When LuCo3B2 [P6/mmm, #191] is calculated with HSE06, the spin contribution to the Co magnetic moment is 1.33 Bohr magnetons.

When cubic CoSe2 [Pa-3] is calculated with vdW-DF2, the spin contribution to the Co magnetic moment is 1.02 Bohr magnetons.